DFT results

r²SCAN predicts that wurtzite Al0.75Sc0.25N containing 16.7 at.% yttrium relative to total cations ((0001)-oriented film at -1% biaxial strain, single Al28Sc12Y8N48 special quasirandom structure) (remark: the same calculation in r2SCAN+rVV10 missed its lab check) has an electromechanical coupling factor kt² of 15.7 %.

rev-vdW-DF2 gives CO/Mo(111) (periodic surface cell of 1.2 square nanometres) (remark: lies above a mixture of thinner and denser layers in rev-vdW-DF2) a mean adsorption energy (per adsorbate, negative for favorable adsorption) at a surface density of 17.5 nm⁻² of -1.12 eV.

rev-vdW-DF2 predicts that the reaction of adsorbed cyclo[C(CH)CHCHCHCH] with adsorbed O to adsorbed cyclo[C(C)CHCHCHCH] and OH on Rh(111) (remark: not checked against measurements) has a reaction energy for separately adsorbed reactants and products of 0.26 eV.

transition-state theory on r2SCAN+rVV10 predicts that the reaction C6H11* + H2O → C6H12O + H* at a full inhibitor layer of 3-hexyne (bound by hexyne + H* → C6H11*; 3.0 per nm²) on hydroxylated m-ZrO2(-111), bridging OH coverage 4.5 nm⁻² (in-plane cell area 1.33 nm², pressure of the gas 10 Pa) (remark: this method missed its lab check on layers' densities and losses; a higher saddle may lie on the way; with estimated vibrations) has a log10 of net reaction events per site per second at 150 °C, disregarding competing reactions of -19.2, a log10 of net reaction events per site per second at 250 °C, disregarding competing reactions of -14.1, a log10 of net reaction events per site per second at 350 °C, disregarding competing reactions of -11.7 and a log10 of net reaction events per site per second at 450 °C, disregarding competing reactions of -10.0.